Crystal	Case	Functional	Remark	E_B(Co 2p3/2) (E_F = 0, calibrated to one experimental line) [eV]
bare Co(0001)	surface Co atom (bonded to 9 Co, and to Cl of the adsorbate; level with the adsorbate-free surface's top heavy atom; one of 11 alike) beside reacted SnCl4 (split into Sn (on Co) and 4 × Cl (on Co)), coverage 1.19 per nm²	r²SCAN ΔSCF on r²SCAN+rVV10 geometries	its lab check passed, but had no case like this; its calibration, in a metal, may not carry over; other products may be lower; about the mean of a spin-split line	778.28